{"compound": "Br4Li2Mg", "space_group": "Cmmm", "system": "antisite Mg on the Li sublattice, in the growth limit that most favours this defect", "method": "r²SCAN with HSE06 band edges", "remark": "further charges may be stable", "formation energy with the Fermi level at midgap [eV]": -0.62}
{"compound": "MgO4Te(001) slab", "space_group": "P2/c", "system": "outermost layer O, subsurface O and MgTe, from the bulk band edges", "method": "HSE06", "ionisation energy [eV]": 8.87}
{"compound": "delafossite copper indium oxide(01-12) slab", "space_group": "R-3m", "system": "outermost layer O, subsurface CuIn", "method": "r2SCAN", "surface energy [J m-2]": 0.80}
{"compound": "Ga2PtSc(021) slab", "space_group": "Cmcm", "system": "outermost layer Sc, subsurface 2 Ga", "method": "r2SCAN", "surface energy [J m-2]": 1.52}
{"compound": "strontium metasilicate", "space_group": "Pm-3m", "system": "Cl atom occupying an O lattice site", "method": "HSE06", "charge-state transition level (+1/0) referenced to the VBM [eV]": 4.70, "charge-state transition level (+1/0) under the CBM [eV]": 0.01}
{"compound": "CuLa3Se7Sn", "space_group": "P6_3", "system": "Sb atom occupying a Sn lattice site", "method": "r²SCAN+rVV10 with HSE06 band edges", "number of unpaired electrons in the +1 charge state": 0.00, "number of unpaired electrons in the 0 charge state": 1, "number of unpaired electrons in the -1 charge state": 0.00}
{"compound": "CSnTi3(021) slab", "space_group": "Cmcm", "system": "outermost layer Ti, subsurface Ti and, on the other side, outermost layer Sn, subsurface Ti", "method": "r2SCAN", "surface energy γ̄ (mean of top and bottom surfaces) [J m-2]": 2.04, "azimuthally averaged mean surface stress (tensile > 0) [N/m]": 1.1}
{"compound": "Ag2GeMgS4(110) slab", "space_group": "I-4", "system": "outermost layer half a layer of AgMg, subsurface S", "method": "r2SCAN", "outward displacement of the outermost Ag atoms relative to the slab centre [Å]": -0.71, "outward displacement of the outermost Mg atoms relative to the slab centre [Å]": -1.46}
{"compound": "O8Sn3Ti", "space_group": "Immm", "system": "Sb atom occupying a Sn lattice site, 2b position, fractional coordinates 0, 0.5, 0.5", "method": "r²SCAN with HSE06 band edges", "remark": "further charges may be stable", "charge-state transition level (+1/0) referenced to the VBM [eV]": 3.02, "charge-state transition level (+1/0) under the CBM [eV]": 0.74}
{"compound": "B2BaF2O6Zn3", "space_group": "P-3", "system": "neutral vacancy on the B sublattice, in the boron-rich limit", "method": "r2SCAN", "defect formation energy without geometry optimisation [eV]": 11.07, "net moment change [Bohr magnetons]": 1}
{"compound": "ZnGexSi1−xP2 (x = 0.5)", "space_group": "I-42d", "system": "random substitutional alloy", "method": "HSE06", "calculated band gap including spin-orbit coupling [eV]": 1.95, "calculated direct gap Eg^dir [eV]": 2.00, "calculated bandgap bowing coefficient b [eV]": 0.08}
{"compound": "BaGeF6", "space_group": "R-3m", "system": "Cr on Ge's site", "method": "HSE06", "charge-state transition level (+1/0) referenced to the VBM [eV]": 1.35, "charge-state transition level (+1/0) under the CBM [eV]": 7.21, "charge-state transition level (0/-1) referenced to the VBM [eV]": 3.72, "charge-state transition level (0/-1) under the CBM [eV]": 4.84, "charge-state transition level (-1/-3) referenced to the VBM [eV]": 7.87, "charge-state transition level (-1/-3) under the CBM [eV]": 0.69}